Calculated properties

Crystal & Space group & Case & Theory & Remark & Result \\
\hline
the gas-phase reaction Ru(CO)4(py) → Ru(CO)3(py) + CO & - & py: pyridine & a collision-limit estimate on ωB97M(2)//PBE0-D3(BJ) & not checked against measurements & log10(k∞,max/s⁻¹) at 200 °C 5.1; log10(k∞,max/s⁻¹) at 300 °C 7.3; log10(k∞,max/s⁻¹) at 400 °C 8.8 \\
V_O + H near the interface of a-HfO₂ on a-InGaZnO₄ & - & 5.7 Å into the amorphous HfO2 from interface 1 & r2SCAN meta-GGA & one site in one model; a lower structure may be missing; the passivant doesn't stay bonded at the defect; includes a wider rearrangement of the stack; not checked against measurements & energy required to remove the H atom to a free atom, with the Fermi level at the VBM of amorphous InGaZnO₄ 4.97 eV; detachment energy of hydrogen as a free atom when the Fermi level lies at midgap of amorphous InGaZnO₄ 4.22 eV; energy released on binding a free H atom, with the Fermi level at the conduction-band minimum of amorphous InGaZnO₄ 3.46 eV \\
pristine ruthenium (0001) substrate & - & surface Ru atom (bonded to 9 Ru, and to N of the adsorbate; 0.1 Å above the adsorbate-free surface's top heavy atom; one of 3 alike) beside the adsorbed product of the step Ti(NMe2)3* → Ti(NMe2)2* + NMe2* (earlier: Ti(NMe2)4 dissociates at its bond to NMe2), coverage 0.99 per nm² & r²SCAN+rVV10 & the product may have lower forms & shortest Ru–Ru bond length 2.62 angstrom; largest bond length d(Ru–Ru) 2.75 angstrom; surface–adsorbate Ru–N bond length 2.14 angstrom \\
rutile TiO₂ with 2 Ti replaced by Al and 1 oxygen vacancy in a supercell of 16 formula units & - & lowest arrangement found, (110) film clamped to the lattice of IrO2, space group Cm, the ideal rutile cell's axes a ≤ b, single domain at 0 K and fixed strain & DFT (PBEsol) & the same calculation in r2SCAN+rVV10 missed its lab check; the rutile cell can't hold a distortion that may lower it; for one orientation of the dopants; the cell is polar, so this may be a frozen ferroelectric's response; undoped rutile TiO2 comes out much too soft & secant permittivity along the film normal between ±1 MV/cm 48.7; induced out-of-plane polarisation at a field of 1 MV/cm, in the stiffer sense 4.18 μC/cm²; ESD (1 MV/cm, field normal to film, stiffer sense) 2.06 J/cm³ \\
(110)-oriented silicon with hydrogen surface termination outside the reaction site & - & band of the torsion of SiH bonded to Si (mixed with the wag of H bonded to two Si; one mode per cell) at the reacting site after the step Si2H5* → SiH* + SiH4(g) (at two bonded surface atoms (Si-Si2H5 and Si-H)), 1.3 nm² cell & rev-vdW-DF2 & not checked against measurements; the product may have lower forms; less sure, as it couples to atoms that were held & IIR per cell (E ⊥ surface) 0.0 km/mol \\
TS1 structure for attack of HBr on Ga(OH)₂(H₂O)-OGa(OH)₂(H₂O) (a molecular model of Ga₂O₃) leading to Ga–O cleavage in water & - & 3 further explicit waters, etchant at 1 mol/L, its parts already together, a path on which the metal first binds the new group; at this point: Ga-Br forms & B3LYP-D4/C-PCM & - & gallium–oxygen separation along the bond to the leaving group 1.923 angstrom; magnitude of the imaginary frequency ν‡ 32 1/cm; interatomic distance r(Ga-Br) for the developing bond 3.181 angstrom; angle between the forming bond and the leaving-group bond 73 deg \\
hexagonal Cu₃Sn & P6₃/mmc, #194 & r2SCAN structure & PBEsol + Boltzmann transport with a constant mean free path & the same calculation in r2SCAN missed its lab check & normal Hall coefficient at 295 K (low field along a, negative for n-type conduction) 1.42 ×10⁻¹⁰ m³/C; ordinary weak-field Hall coefficient at 295 K with the field along the c axis (negative for electron-like carriers) 1.87 ×10⁻¹⁰ m³/C; 295 K ordinary Hall coeff. (low field, avg. over directions, − for electrons, + for holes) 1.57 ×10⁻¹⁰ m³/C \\
pristine TiN(100) & - & reaction [C5H7O2]* + RuO4 → [C5H7O2]O2RuO2* at a full inhibitor layer of acetylacetone (enol) (bound by Hacac → C5H7O2* + ½ H2; 3.4 per nm²), 1.78 nm² cell & optB88-vdW//r²SCAN+rVV10 & not checked against measurements & apparent activation energy relative to the separated reactants -0.31 eV; ΔE_rxn (separated reactants → adsorbed products) -1.56 eV \\
low-density amorphous structure of InGaZnO₄ at 5.24 grams per cubic centimetre & - & O atom (neighbours Zn at 1.90 Å (which has 3 O), Ga at 1.96 Å (5 O), In at 2.23 Å (5 O), In at 2.49 Å (5 O); 3.26 Å from the defect) at an O vacancy (charge +2; the missing O was bonded to 1 Ga and 2 Zn; nearest metals Zn at 2.1 Å, Zn at 3.1 Å, Zn at 3.3 Å, Zn at 3.4 Å and In at 3.4 Å) & HSE06 ΔSCF on r²SCAN geometries & not checked against measurements; a learned potential made the glass; includes a lasting rearrangement of the glass; without the cell's charged background, about 0.2 eV higher per unit of positive charge & O 1s core-level binding energy shift relative to the O average in the defect-free film 0.41 eV \\
α-Al2O3 & R-3c & C on Al's site, charge +3, spin 1, about C1 symmetry, nucleus: O with 3 Al at 1.79 to 1.86 Å, 2.67 Å from the atom with the most spin & PBEsol on HSE06 geometries & - & isotropic part of the ¹⁷O hyperfine tensor -5.46 MHz; anisotropic ¹⁷O hyperfine coupling constant b (A∥ = a + 2b) -8.69 MHz; eQV_zz/h at the ¹⁷O nucleus 2.44 MHz; N↑ − N↓ in the atom's Voronoi cell 0.132 electrons \\
unsupported 5-cation-layer Hf₀.₅Zr₀.₅O₂ (1̄11) slab cleaved from the monoclinic P21/c phase & - & Hf and Zr in alternate planes, with 1 H2O taken up on each face per 44 Å² cell & r²SCAN+rVV10 & not checked against measurements; sensitive to the arrangement of H & effective co-ordination number of cation layer 1, counting inwards from the face whose vacuum level is higher 6.2; effective co-ordination number of cation layer 2, counting inwards from the face whose vacuum level is higher 6.8; effective co-ordination number of cation layer 3, counting inwards from the face whose vacuum level is higher 6.7; effective co-ordination number of cation layer 4, counting inwards from the face whose vacuum level is higher 6.8; effective co-ordination number of cation layer 5, counting inwards from the face whose vacuum level is higher 6.5 \\
4H-SiC & P63mc & C on Si's site next to O on C's site, 4H polytype, charge 0, on the Si site with 4 C at 1.88 to 1.89 Å and the C site with 4 Si at 1.88 to 1.90 Å, atom: C with 3 C at 1.60 to 1.61 Å, part of the defect & r²SCAN ΔSCF & such values missed their lab check & C 1s core-level binding energy shift relative to the average over C sites in the perfect crystal 1.04 eV; initial-state C 1s binding-energy shift with respect to the C site average in the pristine crystal 1.68 eV; screening contribution to the C 1s binding-energy shift vs. the carbon site average in the pristine crystal -0.64 eV \\
the gas-phase ion-pair formation e⁻ + Ir(EtCp) → Ir⁻ + EtCp⁺ + e⁻ & - & - & B2GP-PLYP-D3(BJ)//ωB97X-D3(BJ) & not checked against measurements; a ground state's spin is unsure & 0 K thermochemical limit for the reaction 9.45 eV \\
(101̄0) face of AlN whose topmost Al atoms each carry one NH₂ and whose topmost N atoms each carry one H & - & band of the antisymmetric deformation of CH3 bonded to C (mixed with the antisymmetric deformation of CH3 bonded to N; scissor of CH2 bonded to C and N; 5 modes per cell) at the reacting site after the step N-H* + Hf(NEtMe)4 → N-Hf(NEtMe)3* + HNEtMe, 0.9 nm² cell & r²SCAN+rVV10 & noisy force constants; the product may have lower forms & relative contribution of the named vibration to the band 65 % \\
non-crystalline In-Zn oxide of metal composition In:Zn = 1:5 & - & O atom (bonded to 4 Zn; 3.78 Å from the defect) at an O vacancy holding two H (charge +2; as one H on metal and a hydroxyl; the missing O was bonded to 3 In; nearest metals In at 2.1 Å, In at 2.2 Å, In at 2.9 Å, Zn at 3.5 Å and In at 3.6 Å) & HSE06 on r²SCAN geometries & such values missed their lab check; a learned potential made the glass & C_Q (e²qQ/h) of ¹⁷O 1.75 MHz \\
hydroxylated m-HfO₂(1̄11) surface with terminal OH, bridging OH and H₂O coverages of 2.3, 2.3 and 2.3 nm⁻² & - & surface Hf atom (bonded to 6 O, and to O of the adsorbate; 1.9 Å below the adsorbate-free surface's top heavy atom) beside reacted acetic acid (split into C2H3O2 (on Hf) and H (on O)), coverage 0.76 per nm² & HSE06 ΔSCF on r²SCAN+rVV10 geometries & its lab check passed, but had no case like this; its calibration, in a metal, may not carry over; other products may be lower; less sure for a transition metal in a compound & Hf 4f7/2 core-electron binding energy (CEBE) from the adsorbate-free substrate's vacuum level on a scale anchored to one measured line 21.03 eV \\
one added water molecule (whole or as two hydroxyls) in amorphous In-Ga-Zn oxide (In:Ga:Zn = 3:1:2) & - & at a site beside a void where it rests at charge 0 as two hydroxyls, with O bonded to Zn at 2.06 Å, In at 2.14 Å, and O bonded to Ga at 1.96 Å, In at 2.34 Å & HISS & a learned potential made the glass; not checked against measurements, and a related check on crystals missed; one site in one model & ΔE(molecule → 2 OH) -0.29 eV \\
non-crystalline silicon oxycarbide containing 9 atom % C but no H (simulation cell Si₄₂C₁₀O₆₄) & - & reaction Si-C + H2 → Si-H + H-C of one molecule with one Si-C bond, at one 1.98 Å bond picked for a low transition state and for a low product, with the attacked Si bonded to 3 O and 1 C, and the leaving C to 4 Si at angles of 108°, 108° and 120° to the bond & PBE0-D3(BJ) on r²SCAN+rVV10 geometries & the same calculation in r2SCAN+rVV10 missed its lab check on reaction energies; the glass is a bond-switching model & reaction energy relative to the gas-phase molecule and the pristine glass (negative = exothermic) -1.39 eV \\
SiOCH model surface of methylated a-SiO₂ (2.8 Si-CH₃/nm², 1.4 OH/nm²) & - & bis(2,4-dimethylpentadienyl)ruthenium adsorbed on a full inhibitor layer of bis(dimethylamino)dimethylsilane (bound by SiMe2(NMe2)2 + H* → SiC4H12N* + C2H7N; 0.7 per nm²), 1.45 nm² cell, gas at 10 Pa & transition-state theory on optB88-vdW//r²SCAN+rVV10 & not checked against measurements; one patch of a glass that a learned potential made; the slab may have a lower form; with estimated vibrations & log10 θ_mol,eq (fractional, non-reactive) at 250 °C -6.4 \\
atomic hydrogen adsorbed on tungsten (110) & - & - & RPBE//rev-vdW-DF2 & the same calculation in rev-vdW-DF2 missed its lab check & formation energy relative to H₂(g) -0.63 eV \\
aqueous [TaF(OH)4(H2O)] & - & octahedral, singlet & B3LYP-D4/C-PCM with no outer waters & - & largest harmonic wavenumber 3837 1/cm \\
amorphous Ta2O5 with 4.7 OH per nm² & - & band of the torsion of OH bonded to Ta (mixed with the Ta-O stretch of OH bonded to Ta; one mode per cell), 1.3 nm² cell & r²SCAN+rVV10 & one small patch, and a learned potential made the glass & relative contribution of the named vibration to the band 72 % \\
gaseous YI & - & name: yttrium monoiodide & B2GP-PLYP-D3(BJ)//ωB97X-D3(BJ) & not checked against measurements & first vertical ionization energy 6.34 eV; adiabatic ionisation energy 6.36 eV \\
beta-N₄Si₃ & - & Oᵢ defect, in the lowest form on its migration path & DFT (PBEsol) & a rival form or path lies close; not checked against measurements & minimum principal component of the elastic dipole tensor, charge state -2, Fermi level at the valence band maximum (positive for expansion) -2.3 eV; middle eigenvalue of the elastic dipole tensor, charge state -2, EF at the valence band maximum (positive for lattice expansion) 2.7 eV; highest principal component of the elastic dipole tensor, P_max (charge state -2, Fermi level at the valence band maximum, positive for expansion of the host) 13.8 eV \\
NiCl₂(101̄4) slab & - & reaction Ni(dmpe)* + 2 Cl* → Ni vacancy + NiCl2(dmpe)(g) (dmpe = 1,2-bis(dimethylphosphino)ethane) at a top Ni atom (originally bonded to 5 Cl), 1.44 nm² cell & rev-vdW-DF2//r²SCAN+rVV10 & not checked against measurements; another spin state is close in energy & energy cost of releasing the etch product from the surface into the gas phase 2.16 eV \\
Si adatom on the Si termination of C40-TaSi₂(101̄1) & - & top atoms shifted to the lowest form found in the cut's own cell & r2SCAN meta-GGA & not checked against measurements & jump attempt frequency along [010] in Vineyard's harmonic transition state theory 4.4 THz; magnitude of the imaginary frequency at the saddle point, along [010] 4.9 THz \\
(110) NiAl with 1.1 Cl nm⁻² on its terrace & - & etch step *NiCl + *Cl → NiCl2(g) (the Ni is an adatom, and takes Cl from the terrace), 0.92 nm² cell & RPBE//r²SCAN+rVV10 & not checked against measurements; a structure isn't fully relaxed; the saddle may be that of another motion & reverse barrier from the adsorbed products 0.14 eV \\
gaseous RhCl(NH2) & - & name: amidochlororhodium & ωB97M-V//ωB97X-D3(BJ) & a ground state's spin is unsure & ΔE_relax (cation, neutral geometry → cation geometry) -0.22 eV; anion relaxation energy (E_relaxed − E_neutral geometry) -0.53 eV \\
single Pd atom on freestanding 1H-WSe₂ monolayer with two adjacent Se vacancies in the top Se layer & - & where it lands from below & r²SCAN+rVV10 & - & Bader charge of Pd 0.07 e; Hirshfeld moment on Pd 0.00 μB; net magnetic moment (spin) 0 μB; r_min(Pd–Se) 2.42 angstrom; r_min(Pd–W) 2.90 angstrom \\
SiH(NMe2)3 adsorbed on bare Ni(111) & - & coverage 1.20 per nm², intact & r²SCAN+rVV10 & at best metastable, as a reacted form is lower in r2SCAN+rVV10 & length of the shortest adsorbate-to-surface H-Ni bond 1.63 angstrom; largest Δd(Si-H) on adsorption 0.082 angstrom; largest Δd(Si-N) on adsorption -0.020 angstrom \\
undercoordinated Si atom with three Si neighbours near the interface of a HfO₂/SiO₂ stack on Si(001) & - & 0.7 Å into the Si from interface 4, the lower (001) face of Si against SiO2 & HSE06 hybrid DFT & one site in one model; shallow levels aren't counted & stable defect charge at EF − EV = 0, with EV that of Si 0.00 e; stable charge state at the Si CBM -1 e \\
aqueous conversion of [Cu(H2P2O7)(H2O)5] (octahedral, doublet, ligand bound by 1 phosphoryl O, protonated at phosphoryl O ×2) to [Cu(H2P2O7)(H2O)3] (square pyramidal, doublet, ligand bound by 2 phosphoryl O, protonated at phosphoryl O ×2) & - & balanced by liquid water; ligand, in any protonation state: pyrophosphate & LC-ωPBE-D3(BJ)/SMD//B3LYP-D4 with no outer waters & not checked against measurements & standard Gibbs energy change at 25 °C -21.3 kJ mol⁻¹ \\